{"formula": "La6GeP2Te3", "sg": "P-1, triclinic", "case": "neutral La vacancy defect (next to 2 Ge, 1 P and 3 Te), 36-atom supercell, referenced to the pure elements", "xc": "LDA", "defect formation enthalpy ΔH_f [eV]": 4.4}
{"formula": "TiIr2Cu", "sg": "P4/mmm", "xc": "r2SCAN", "a [Å]": 3.908, "unit-cell edge length c [Å]": 3.587}
{"formula": "NiFeTi4", "case": "(110) surface slab, about 8 Å thick, with chromium in place of the outermost iron", "xc": "PBEsol", "DOS near E_F (about ±0.2 eV) [states/eV per atom]": 1.211}
{"formula": "Zn7S6Se", "sg": "Cm, monoclinic", "case": "neutral Zn vacancy defect (site 3 of 7), 28-atom simulation cell", "xc": "HSE06", "remark": "doubtful: the run may have ended in a false, metastable or unconverged electronic or spin state", "theoretical largest gap near E_F [eV]": 3.073, "theoretical energy separation between the highest filled and lowest empty states [eV]": 0.000}
{"formula": "NiCu3TeSe3", "sg": "R3m, rhombohedral", "xc": "revTPSS", "remark": "doubtful: it includes the strain energy of another functional's geometry", "enthalpy of mixing ΔH_mix from the P-43m end members Cu3NiTe4 and Cu3NiSe4 [meV atom⁻¹]": -7.276}
{"formula": "Co3CeB2", "sg": "P6/mmm, hexagonal", "case": "neutral Co vacancy defect, 36-atom supercell, referenced to the pure elements", "xc": "N12", "remark": "doubtful: it includes the strain energy of another functional's geometry", "defect formation enthalpy ΔH_f [eV]": 3.0}
{"formula": "Pb2HgBr4", "sg": "C2/m, monoclinic", "case": "(110) face, 8.4-Å-thick slab", "xc": "r2SCAN", "γ_surf [J/m^2]": 0.1}
{"formula": "SnCuAg2Te4", "sg": "I-42m, tetragonal", "case": "(100) face, 6.1-Å-thick slab", "xc": "LDA", "remark": "doubtful", "electron work function [eV]": 5.1}
{"formula": "Pt4Cd4SiGe3", "sg": "Pm, monoclinic", "xc": "WC", "remark": "doubtful: it includes the strain energy of another functional's geometry", "enthalpy of mixing ΔH_mix from the Pnma end members CdPtSi and CdPtGe [meV atom⁻¹]": -1.050}
{"formula": "Hg2Zn4SSe5", "sg": "Cm", "xc": "PBEsol", "enthalpy of formation [eV/atom]": -0.5}
{"formula": "Sc4SiPS2", "case": "(100) film, about 10 Å thick, with Lu for the outermost Sc", "xc": "HSE06", "theoretical band gap E_g [eV]": 0.0}
{"formula": "La3PAs2", "sg": "Immm, orthorhombic", "case": "(001) face, 12.9-Å-thick slab", "xc": "BEEF-vdW", "γ_surf [J/m^2]": 1.1}
{"formula": "Ca2SrPSb", "sg": "P4mm, tetragonal", "xc": "r2SCAN", "compression modulus [GPa]": 29}
{"formula": "PbRh8Ge5Si2", "sg": "P1, triclinic", "case": "short dopant–dopant distance", "xc": "r2SCAN", "DOS near E_F (about ±0.4 eV) [states/eV per atom]": 0.363}
{"formula": "Bi2CdK4", "sg": "R-3m, rhombohedral", "case": "(11-20) face, 6.1-Å-thick slab", "xc": "r2SCAN", "electron affinity [eV]": 1.8}
{"formula": "CrMo3Ta2N6", "sg": "C2/m, monoclinic", "xc": "r2SCAN", "volume [A^3/atom]": 10}